Task: estimate the PBEsol result for hexagonal Sc3Ir2Ag3 [P-62m].
Answer: density of states within about 0.2 eV of the Fermi level 0.469 states/eV per atom, shear modulus (Hill average) 46.67 GPa, Young's modulus (Hill average) 123.9 GPa, elastic constant C11 192.4 GPa, elastic constant C12 96.27 GPa and elastic constant C13 90.47 GPa

Q: What does r2SCAN give for rock-salt germanium carbide?
A: The density of states within about 0.2 eV of the Fermi level is 0.395 states/eV per atom, the mean Fermi velocity is 7.152 10⁵ m/s and the energy relative to the R3m structure is 925.8 meV/atom.

Task: estimate the rSCAN result for hexagonal CsTaCl3 [P6_3/mmc] (remark: doubtful: the k-mesh, or the interpolation on it, may be too coarse).
Answer: density of states within about 0.2 eV of the Fermi level 0.044 states/eV per atom

Task: estimate the PBEsol result for trigonal Co2Pt [P-3m1].
Answer: density of states within about 0.2 eV of the Fermi level 0.845 states/eV per atom, mean Fermi velocity 4.005 10⁵ m/s, spin polarisation near the Fermi level -58.86 %, shear modulus (Hill average) 120.3 GPa, Young's modulus (Hill average) 311.0 GPa and elastic constant C11 462.3 GPa

Q: What does PBEsol give for orthorhombic KCaNb2O6 [Cmmm] (+4.5% shear strain between [010] and [001])?
A: The density of states within about 0.2 eV of the Fermi level is 0.176 states/eV per atom, the energy relative to the unstrained cell is 5.941 meV/atom and the shear stress is 3.442 GPa.

Q: What does PBEsol give for monoclinic Mn3AsCl2Br [Pm] (-1% biaxial strain in the (010) plane)?
A: The density of states within about 0.2 eV of the Fermi level is 0.652 states/eV per atom, the spin polarisation near the Fermi level is -87.96 % and the largest spin moment on one atom is 4.300 μB.

Q: What does r2SCAN give for tetragonal NbPt5Pd2 [I4/mmm] (on the lattice of NbPt5Cu2)?
A: The density of states within about 0.2 eV of the Fermi level is 0.785 states/eV per atom.

Q: What does LDA give for hexagonal Pt2Ga [P6_3/mmc]?
A: The density of states within about 0.2 eV of the Fermi level is 0.320 states/eV per atom.

Q: What does PBEsol give for tetragonal Y5Cu4Ga [P4/mmm] (at 1 GPa)?
A: The density of states within about 0.2 eV of the Fermi level is 0.602 states/eV per atom.

Q: What does r²SCAN+SOC give for monoclinic Pd7Sn3 [C2/m] (+3% biaxial strain in the (001) plane)?
A: The density of states within about 0.2 eV of the Fermi level is 0.400 states/eV per atom.

Q: What does rev-vdW-DF2 give for TiTaMn4 [F-43m]?
A: The density of states within about 0.2 eV of the Fermi level is 1.411 states/eV per atom, the spin polarisation near the Fermi level is 12.02 % and the largest spin moment on one atom is 0.737 μB.

Q: What does r2SCAN give for monoclinic TaTi3P4 [C2] (at 8 GPa)?
A: The density of states within about 0.2 eV of the Fermi level is 0.839 states/eV per atom.

Task: estimate the mTASK result for tetragonal Cd5S2SeTe2 [I4mm].
Answer: density of states within about 0.2 eV of the Fermi level 0.100 states/eV per atom

Task: estimate the MS-B86bl result for hexagonal Sc3CoGa3Ge2 [P-62m] (+1.5% uniaxial strain along [1-100]).
Answer: density of states within about 0.2 eV of the Fermi level 0.300 states/eV per atom

Q: What does PBEsol give for cubic MnPtNiAl [F-43m] (at 4 GPa)?
A: The density of states within about 0.2 eV of the Fermi level is 0.595 states/eV per atom, the mean Fermi velocity is 4.794 10⁵ m/s, the spin polarisation near the Fermi level is -29.52 % and the largest spin moment on one atom is 3.468 μB.

Task: estimate the r²SCAN+D3(BJ) result for trigonal Ti3S3Se2Te [P3m1].
Answer: density of states within about 0.2 eV of the Fermi level 0.283 states/eV per atom

Task: estimate the sX-LDA result for monoclinic RuPd2NiSi4 [Pm].
Answer: density of states within about 0.2 eV of the Fermi level 0.153 states/eV per atom

Q: What does PBEsol give for monoclinic Ta4NbFe [C2/m]?
A: The density of states within about 0.2 eV of the Fermi level is 0.738 states/eV per atom, the spin polarisation near the Fermi level is 0.04 % and the largest spin moment on one atom is 0.335 μB.

Task: estimate the HSE12s result for LaZnGa2Al4 [P4/mmm] (remark: doubtful).
Answer: density of states within about 0.2 eV of the Fermi level 0.278 states/eV per atom

Q: What does r²SCAN+SOC give for orthorhombic Sr2Cu3O5 [Cmmm]?
A: The density of states within about 0.2 eV of the Fermi level is 0.311 states/eV per atom.

Q: What does HSE12s+SOC give for cubic MgScIr4 [F-43m] (+1% uniaxial strain along [111])?
A: The density of states within about 0.2 eV of the Fermi level is 0.703 states/eV per atom.

Q: What does r2SCAN give for monoclinic Hf2MoSi2 [C2/m]?
A: The density of states within about 0.2 eV of the Fermi level is 0.477 states/eV per atom.

Q: What does vdW-DF3-opt1 give for hexagonal Ir2PbGa2 [P6_3/mmc]?
A: The density of states within about 0.2 eV of the Fermi level is 0.395 states/eV per atom.

Q: What does r2SCAN give for orthorhombic SnSi4C3Ge2 [Imm2] (+1% biaxial strain in the (100) plane)?
A: The density of states within about 0.2 eV of the Fermi level is 0.146 states/eV per atom.